DFT results

r²SCAN+U run on orthorhombic aluminum vanadium fluoride AlVF5 in Immm finished: elastic constant C11 = 269 GPa, elastic constant C12 = 70.3 GPa, elastic constant C13 = 24.0 GPa, elastic constant C22 = 178 GPa, elastic constant C23 = 18.1 GPa, elastic constant C33 = 359 GPa